When Al$_3$Nb$_3$C$_4$ (P3m1) is calculated with rev-vdW-DF2 (remark: doubtful: it includes the strain energy of another functional's geometry), the formation energy per atom is 0.1 eV/atom.
We ran DFT (PBEsol) on rock-salt tantalum monocarbide (Fm$\bar{3}$m) and found that its formation energy per atom is -0.7 eV/atom. In experiments on TaC (Fm-3m), the formation enthalpy is -0.746 eV/atom.
We ran MACE-MPA-0 (machine-learned potential) on CoIr$_3$ (Pmmm) and found that its formation energy per atom is 0.0 eV/atom.
We ran r2SCAN meta-GGA on MoWO$_5$ (I4mm) (remark: doubtful: it includes the strain energy of another functional's geometry) and found that its formation energy per atom is -2.0 eV/atom.
We ran DFT (PBE) on tetragonal lead titanium oxide and found that its formation energy per atom is -2.3 eV/atom. As measured, PbTiO3 (P4mm) has a formation enthalpy of -286.5 kcal/mol (distorted CaTiO3 type, 298 K).
We ran DFT (PBEsol) on PbZnSSe (P4/mmm) and found that its formation energy per atom is -0.3 eV/atom.
When ordered InTe$_{0.5}$Se$_{0.5}$ (R3m) is calculated with RPBE+D3, the formation energy per atom is -0.5 eV/atom.
When Hf$_3$SiSe$_8$ (C2/m) is calculated with DFT (PBEsol), the formation energy per atom is -0.9 eV/atom.
When NaMgLaMoO$_6$ (F$\bar{4}$3m) is calculated with DFT (PBE), the formation energy per atom is -2.5 eV/atom.
We ran r2SCAN meta-GGA on Ag$_3$Cu$_3$Sn$_2$ (R$\bar{3}$m) (remark: doubtful: it includes the strain energy of another functional's geometry) and found that its formation energy per atom is 0.1 eV/atom.
We ran DFT (PBE) on LaSc$_2$AlN$_4$ (I$\bar{4}$m2) and found that its formation energy per atom is -1.2 eV/atom.
When RuNiSi (F$\bar{4}$3m) is calculated with PET-OMat-S (machine-learned potential), the formation energy per atom is 0.1 eV/atom.